First-principles data

a-Al2O3 with an OH site density of 7.2 sites/nm², reaction O-H* + Ru(tmm)(CO)3 → O-Ru(CO)3(tmm·H)* (Ru(tmm)(CO)3 = tricarbonyl(trimethylenemethane)ruthenium) at a full inhibitor layer of (dimethylamino)trimethylsilane (bound by SiMe3(NMe2) + H* → SiC3H9* + C2H7N; 2.7 per nm²), 1.11 nm² supercell, gas pressure 10 Pa / transition-state theory on ωB97M-V//r²SCAN+rVV10 (remark: not checked against measurements; one patch of a glass that a learned potential made; the slab has a lower form; with estimated vibrations) / Arrhenius activation energy of the reaction from the adsorbed state (250 °C) 2.36 eV / log10 of the rate constant of the reaction from the adsorbed state in s⁻¹ (250 °C) -10.8 / log10 of the reverse rate constant in s⁻¹ (250 °C) 4.2 / log10 of the forward rate per site in s⁻¹, ignoring the reverse reaction (250 °C) -18.4
cubic Cu (#225), Si-P complex formed by replacing two Cu atoms with one Si and one P, 108-site cell, d_pair = 4.40 Å, site-to-site distance 4.37 Å, 2 host neighbors in common / PBEsol on rescaled r²SCAN geometries (remark: the same calculation in r2SCAN missed its lab check on indium's pairs in Cu and Ag) / binding energy (positive if they attract) -0.019 eV
AgCl in its bulk form (Fm-3m), etch reaction AgCl(s) + 2 PMe3(g) → AgCl(PMe3)2(g) / rev-vdW-DF2//r²SCAN+rVV10 (remark: only r2SCAN+rVV10 has a lab check's verdict) / overall reaction energy per atom removed -0.48 eV
Wulff-shaped particle of tetragonal (P42/nmc) ZrO2, bare, from bulk and surface energies alone / LDA on r²SCAN+rVV10 geometries (remark: the same calculation in r2SCAN+rVV10 missed its lab check; rough under about 2 nm) / equivalent sphere diameter below which it is more stable than the monoclinic (P21/c) phase (at that phase's density) 0.67 nm
aqueous GeH3-H + HF2⁻ reaction (Ge-H bond broken), explicit solvation by 3 extra waters, 1 molar etchant, direct channel, not via an adduct / ωB97M-V/SMD//B3LYP-D4 (remark: this method missed its lab check) / electronic energy of the reactant complex relative to the separated reactants -12.9 kJ/mol / electronic energy of the transition state relative to the separated reactants (Ge-F forms, Ge-H breaks and H transfer) 87.6 kJ/mol / electronic energy of the product complex relative to the separated reactants -19.7 kJ/mol
gaseous NbI4, name: niobium tetraiodide / ωB97M-V without VV10//ωB97X-D3(BJ) (remark: not checked against measurements) / mean static electronic polarizability 28.7 Å³
intralayer H interstitial in free-standing monolayer 1T-PtSe2 / HSE06 (remark: a hybrid suits the metal reservoir poorly; not checked against measurements) / formation energy when neutral (from H2 gas) 0.97 eV
tetragonal Cu2CaSi2 (#139) / RPBE + Boltzmann transport (remark: the same calculation in r2SCAN missed its lab check) / phonon-limited resistivity at 373 K (along a) 13.8 μΩ cm / phonon-limited resistivity at 373 K (along c) 9.32 μΩ cm / phonon-limited resistivity at 373 K (averaged over directions) 11.9 μΩ cm
amorphous Si2N2O with 1.7 NH2, 3.4 OH and 3.4 NH per nm², reaction N-H* + SiH3Me → N-SiH2Me* + H2 (SiH3Me = methylsilane), 1.18 nm² cell / rev-vdW-DF2//r²SCAN+rVV10 (remark: r2SCAN+rVV10 missed its lab check on barriers; its edge-sharing tetrahedra may be unusually reactive; one patch of a glass that a learned potential made; the slab has a lower form) / activation barrier (from the adsorbed state) 1.45 eV / transition-state energy (relative to the separated reactants) 1.10 eV
Hf2Si2O5N2 in non-crystalline form, reaction Si-O + H2O → Si-OH + H-O of one molecule with one Si-O bond, at the saddle point for cleaving one typical 1.59 Å bond of a 171° Si–O–Si bridge, attacked Si center with 3 O and 1 N ligands, leaving O linked to 2 Si / r²SCAN+rVV10 (remark: a learned potential made the glass; other bonds change too; the highest of 2 saddles; the attacked bond doesn't fully break; a higher saddle may lie on the way) / distance from the attacked Si to the leaving O 1.77 Å / distance from the attacked Si to the molecule's O 2.29 Å / distance from the molecule's O to the transferred H 3.47 Å / distance from the leaving O to the transferred H 0.99 Å
S-covered Mo(110) at a coverage of 10.7 S atoms/nm², starting from the clean surface, surface area of 0.84 nm² per cell / r²SCAN+rVV10 (remark: from a provisional projection) / mean S-Mo ICOHP (added S bonded to 3 Mo) -3.33 eV / mean S-Mo bond order ICOBI (added S bonded to 3 Mo) 0.59
MgO, H(O), defects of charge +1 at 1×10²⁰ cm⁻³, 300 K, single-mode relaxation time approximation, no scattering by free electrons or holes / r²SCAN + T-matrix and Boltzmann transport (remark: this method missed its lab check on dopants that give free carriers; the defect's scattering is probably a little low) / phonon frequency (below which 50% of the heat is carried) 6.2 THz / phonon mean free path (below which 50% of the heat is carried) 39 nm
clean (0001) surface of ruthenium, reaction Ru(tmm)(CO)3 → Ru(tmm)(CO)3* (between the inhibitors; Ru(tmm)(CO)3 = tricarbonyl(trimethylenemethane)ruthenium) at a full inhibitor layer of ethanol (bound by EtOH → C2H5O* + ½ H2; 5.7 per nm²), less one molecule per cell,, A = 1.57 nm² per cell / rev-vdW-DF2//r²SCAN+rVV10 (remark: not checked against measurements; the inhibitors move aside, over an unknown barrier) / reaction energy (from the separated reactants to the adsorbed products) -1.45 eV
free-standing HfO2 slab (parent phase: tetragonal P42/nmc, orientation: (101), cation layers: 2), bare slab, Miller indices for a 3.6 × 3.6 × 5.2 Å cell / HSE06 on r²SCAN+rVV10 geometries (remark: not checked against measurements; the k-mesh can miss a band edge) / ionisation energy (mean of both faces) 7.85 eV / electron affinity (mean of both faces) 1.76 eV / calculated band gap (counting any surface states) 6.1 eV
zinc-blende BP (F-43m), Mg on B's site / DD-RSH-CAM (remark: this method missed its lab check) / transition level above valence band (+1/0) 0.20 eV / transition level below conduction band (+1/0) 1.75 eV / transition level above valence band (0/-1) 0.64 eV / transition level below conduction band (0/-1) 1.32 eV
the gas-phase dissociative electron attachment e⁻ + Rh(allyl) → Rh + allyl⁻ / B2GP-PLYP-D3(BJ)//ωB97X-D3(BJ) (remark: not checked against measurements; a ground state's spin is unsure; an atom's spin-orbit lowering may be too small) / thermochemical threshold energy at 0 K 2.83 eV
alpha-quartz SiO2, H(i)–N(O) center, charge -1, spin 1/2, about C1 symmetry, nucleus: Si with 4 O at 1.66 to 1.70 Å, 2.29 Å from the atom with the most spin / PBEsol on HSE06 geometries (remark: this charge is never the stable one) / net spin on the atom (in its Voronoi cell) 0.229 electrons
gas-phase reaction Hf(OMe)4(NHMe2) → Hf(OMe)4 + HNMe2 / r²SCAN-D4//PBE0-D3(BJ) (remark: not checked against measurements) / bond dissociation enthalpy at 298 K 74.2 kJ/mol
rhombohedral Be17Ta2 (#166), structure optimized with r2SCAN / LAK + Boltzmann transport with a constant mean free path (remark: the same calculation in r2SCAN missed its lab check) / ordinary weak-field Hall coefficient at 295 K (negative if electron-like) (field along a) 4.03 ×10⁻¹⁰ m³/C / ordinary weak-field Hall coefficient at 295 K (negative if electron-like) (field along c) 0.746 ×10⁻¹⁰ m³/C / ordinary weak-field Hall coefficient at 295 K (negative if electron-like) (averaged over directions) 2.93 ×10⁻¹⁰ m³/C
In-Ga-Zn oxide (amorphous, 1:3:2 metal atomic ratio), O atom (bonded to 2 Ga and 1 Zn; 2.28 Å from the defect) at interstitial H (charge -1; as a hydroxyl; nearest metals Zn at 2.6 Å, In at 2.6 Å, In at 2.7 Å, Ga at 3.0 Å and Ga at 3.1 Å) / LAK on r²SCAN geometries (remark: such values missed their lab check; a learned potential made the glass; metals trap two of the electrons, and in HSE06 such forms are almost never as stable as charge +1) / quadrupole coupling C_Q of ¹⁷O 3.70 MHz
wurtzite-type GaN with indium substituted on 33.3% of the cation sites, (0001) film, biaxial strain ε = -1%, one quasi-random cation arrangement in a Ga32In16N48 cell / LDA (remark: the same calculation in r2SCAN+rVV10 missed its lab check) / optical permittivity perpendicular to c 6.45 / optical permittivity along c 6.74
WBr5 on tetragonal WSi2(112) with Si termination / rev-vdW-DF2 (remark: this method missed its lab check) / adsorption energy (negative if bound) -3.42 eV / formation energy (against W(s), HBr(g) and H2(g)) -4.33 eV
SiO2/Si(001) (biaxial strain: 1.5%, compressive), Si atom (bonded to 1 O at 1.66 Å and 3 Si at 2.28 to 2.54 Å; 1.3 Å from the defect's centre; 0.9 Å into the Si from the interface) at an O vacancy (charge 0; 0.4 Å into the Si from the interface) in a stack / PBEsol ΔSCF on HSE06 geometries (remark: atoms' shifts narrowly missed their lab check; one small model of the interface; the frozen core made Si's shifts 12% too large in test molecules) / core-level Si 2p binding-energy shift (relative to the same atom without the defect) -0.48 eV / initial-state part of the Si 2p shift (relative to the same atom without the defect) -0.02 eV / final-state (screening) part of the Si 2p shift (relative to the same atom without the defect) -0.46 eV
Si(110):H (1 H per top Si), etch step (*Si)(*SiH)2SiH + HCl(g) → (*Si)(*SiH)2SiCl + H2(g) (HCl replacing H), simulation cell of 1.25 nm² / r²SCAN+rVV10 / length of the new Si-Cl bond in the product 2.09 Å
Si–O bond cleavage in Si(OSiH3)(OH)2-OH (a cluster model of SiO2) by HF in aqueous solution, 3 extra explicit H2O, [etchant] = 1 M, associative pathway / PBE0-D3(BJ)/SMD//B3LYP-D4 (remark: this method missed its lab check) / Gibbs energy of the third transition state relative to the separated reactants (Si-O breaks, 25 °C) 33.8 kJ/mol / Gibbs energy of the product complex relative to the separated reactants (25 °C) -7.6 kJ/mol
decomposition of adsorbed SiI3N(C(CH3)(NCH3))(CH3) to adsorbed N,N'-dimethylacetamidinate and adsorbed SiI3 over the Ni/Si-terminated (111) surface of NiSi, Me-amd: N,N'-dimethylacetamidinate / optB88-vdW//rev-vdW-DF2 (remark: the same calculation in rev-vdW-DF2 missed its lab check; a lower path, on which other bonds change too, may exist; only an estimate, as no saddle converged) / energy of the transition state relative to the gas-phase reactant -0.59 eV
HfSiO4 (I41/amd), interstitial C, in the growth that favours it most, with chemical potentials relative to the elements of 0 eV for C / r²SCAN with HSE06 band edges (remark: a lower state may be missing; not checked against measurements) / formation energy with Fermi level in mid gap 7.06 eV
otherwise H-passivated GaN(0001) slab with the 2×2 N-adatom structure, reaction Cl* + H* → HCl(g) (recombinative desorption) at an adatom and the nearest rest atom (N-H and Ga-Cl), A = 1.05 nm² per surface cell / r²SCAN+rVV10 (remark: this method missed its lab check on barriers; no saddle was found) / activation barrier 4.60 eV
In-Ga-Zn oxide (amorphous, 3:2:1 metal atomic ratio), O atom (bonded to 1 In, 1 Ga and 2 Zn at 1.87 to 2.20 Å), undefected host, quenched structure no. 1 / r2SCAN (remark: such values missed their lab check; a learned potential made the glass) / quadrupole coupling C_Q of ¹⁷O -2.20 MHz / field-gradient asymmetry η 0.06
Ce-substituted HfO2 (monoclinic, P21/c) with a Ce cation fraction of 6.25%, in-plane lattice fixed to the polar phase's (111) plane at +1% biaxial strain, most stable orientation of this phase, one Hf30Ce2O64 special quasirandom structure / r2SCAN (remark: not checked against measurements; the monoclinic phase is strongly distorted) / calculated band gap (counting any defect levels) 2.3 eV
bare Co(0001), reaction Ru(C6H6)(chd) → C12H13Ru* + H* (by C-H scission; Ru(C6H6)(chd) = (benzene)(1,3-cyclohexadiene)ruthenium), 0.84 nm² cell, gas at 10 Pa / transition-state theory on optB88-vdW//r²SCAN+rVV10 (remark: r2SCAN+rVV10 missed its lab check on sticking probabilities; a higher saddle may lie on the way; crowded by its periodic images; the adsorbed molecule has a nearly broken bond) / Arrhenius activation energy of the reaction from the adsorbed state (250 °C) 1.05 eV / log10 of the rate constant of the reaction from the adsorbed state in s⁻¹ (250 °C) 2.8
the aqueous cleavage of the Si-Si bond of SiH2(SiH3)-SiH3 (a cluster model of silicon) by F⁻ with NH4⁺, 3 further explicit waters, etchant at 1 mol/L, its parts already together, associative path / DLPNO-CCSD(T)/CBS//B3LYP-D4 plus ωB97M-V/SMD solvation (remark: this method missed its lab check) / Gibbs energy of the reactant complex relative to the separated reactants (25 °C) 32.8 kJ/mol / Gibbs energy of the first transition state relative to the separated reactants (Si-F forms, 25 °C) 72.9 kJ/mol / Gibbs energy of the first intermediate relative to the separated reactants (adduct, 25 °C) 66.6 kJ/mol / Gibbs energy of the second intermediate relative to the separated reactants (with the bond broken and a new group on the center, 25 °C) 110.5 kJ/mol / Gibbs energy of the third transition state relative to the separated reactants (Si-O forms and 2 H transfers, 25 °C) 123.6 kJ/mol / Gibbs energy of the product complex relative to the separated reactants (25 °C) -10.4 kJ/mol